First-principles data

At the LDA level, ordered CoSn0.25Si1.75 in P-43m shows a longitudinal speed of sound in a polycrystal of 6.872 km/s, a transverse speed of sound in a polycrystal of 3.341 km/s and an elastic Debye temperature of 474.2 K.
According to LDA, MgCuInS3 in Cm has a volume of 21 Å³/atom.
According to HSE06, Cd2ZnTe3 in P3m1 (ε_biax = -0.5% in the (0001) plane) has a calculated band gap of 1.5 eV.
At the PET-OMat-S (machine-learned potential) level, WAlO4 in Cmmm (-4.5% [001] uniaxial strain, lateral dimensions fixed) (remark: doubtful: it relaxed to a cell whose proportions differ from the given one's by over 8%; without LO-TO splitting) shows a top optical phonon of 872 cm-1.
According to optB88-vdW, ruthenium monoboride in P-6m2 (ε_biax = +2% in the (10-10) plane) has a lowest optical phonon at the zone centre (negative if imaginary) of 466.6 cm⁻¹.
At the PBEsol level, SrRu2GeAs in I4mm (ε_biax = +2% in the (001) plane) shows a lowest optical phonon at the zone centre (negative if imaginary) of 114.6 cm⁻¹.
At the rMS-RPBEl level, InZn2 in I4/mmm shows a density of states within about 0.2 eV of the Fermi level of 0.288 states/eV per atom.
At the PET-OMAD-S+D3(BJ) (machine-learned potential) level, MgGa2PbN4 in I-42m shows an elastic constant C44 of 89.21 GPa, a Poisson's ratio (Hill average) of 0.306, a longitudinal speed of sound in a polycrystal of 5.843 km/s, a transverse speed of sound in a polycrystal of 3.086 km/s and an elastic Debye temperature of 438.8 K.
At the HSE06+D3(BJ) level, ordered Ga0.5Al0.5SbS3 in R3m shows a volume of 20 Å³/atom.
According to HSE12s, BaCa2Zn2 in Cmmm has a volume of 35 Å³/atom.
At the PBEsol level, CaRhSn3 in I4mm shows a density of states within about 0.2 eV of the Fermi level of 0.383 states/eV per atom, a shear modulus (Hill average) of 15.37 GPa, a Young's modulus (Hill average) of 43.10 GPa, an elastic constant C11 of 101.0 GPa, an elastic constant C12 of 47.34 GPa and an elastic constant C13 of 65.56 GPa.
At the HSE06 level, NiAuAgIn in I-4m2 shows an energy of formation of -0.1 eV/atom.